First-principles data

1. Mg adatom on a free-standing GaSe monolayer containing a single top-layer Se vacancy: RPBE on r²SCAN+rVV10 geometries (remark: the same calculation in r2SCAN+rVV10 missed its lab check) depth of the deepest binding site below the free-atom energy (positive if bound) 1.07 eV, transition-state energy for penetration relative to the free atom 0.39 eV, energy of the lowest-energy site referenced to the adatom on the pristine sheet -1.14 eV, relative energy of the pass-through transition state (zero: adatom on pristine sheet) 0.32 eV
2. cubic Rh (space group Fm-3m), substitutional Al-Al pair on Rh sites, 4.66 Å pair in a 108-site cell, parent sites 4.66 Å apart, 2 host atoms common to both first shells: PBEsol on rescaled r²SCAN geometries (remark: the same calculation in r2SCAN missed its lab check on indium's pairs in Cu and Ag) pair binding energy (positive when binding is favorable) -0.022 eV
3. W adatom on free-standing graphene with a F-passivated six-atom pore (one ring missing), one F on each of the 6 rim atoms: HSE06+rVV10 on r²SCAN+rVV10 geometries (remark: the same calculation in r2SCAN+rVV10 missed its lab check; a lower state that displaces an atom of the sheet isn't counted) depth of the deepest binding site below the free-atom energy (positive if bound) 1.68 eV, energy of the lowest-energy site referenced to the adatom on the pristine sheet -1.12 eV
4. cubic Cu (space group Fm-3m), Al-Ti complex formed by replacing two Cu atoms with one Al and one Ti, 2.72 Å pair in a 108-site cell, parent sites 2.53 Å apart, 4 host atoms common to both first shells: PBEsol on rescaled r²SCAN geometries (remark: the same calculation in r2SCAN missed its lab check on indium's pairs in Cu and Ag) pair binding energy (positive when binding is favorable) -0.146 eV